r²SCAN+D3(BJ)-ATM+SOC run on Sn3S5Se in P3m1, No. 156 finished: hole effective mass m_h* harmonically averaged over directions = 0.525 mₑ
DFT (PBE) run on K2NaGaP2 in Ibam (remark: doubtful) finished: hole effective mass m_h* harmonically averaged over directions = 0.523 mₑ
DFT (PBE) run on rocksalt AgCl, [001]–[110] shear strain: +3% (remark: doubtful) finished: hole effective mass m_h* harmonically averaged over directions = 0.732 mₑ
DFT-LDA run on Ca2BiH in P-6m2, No. 187, external pressure of 6 GPa finished: hole effective mass m_h* harmonically averaged over directions = 0.860 mₑ
vdW-DF-C09 run on Al4Te2SeS in P3m1 finished: hole effective mass m_h* harmonically averaged over directions = 0.319 mₑ
DFT (PBE) run on Ba4SrZr5O15 in Cmmm, No. 65, +0.75% isotropic strain within the (001) plane (remark: doubtful) finished: hole effective mass m_h* harmonically averaged over directions = 1.301 mₑ
DFT (PBE) run on In5AlP4As2 in Cm, No. 8 finished: hole effective mass m_h* harmonically averaged over directions = 0.130 mₑ
DFT (PBEsol) run on BAlAsSb in P3m1, No. 156 finished: hole effective mass m_h* harmonically averaged over directions = 0.228 mₑ